With r2SCAN, we obtain for the (110) surface of Fe7Ir (Im-3m) a surface energy of 2.51 J m-2. Calculations on a Cu2CdSiSeS3(010) slab (Cm, No. 8) with r2SCAN yield a surface energy of 0.60 J m-2.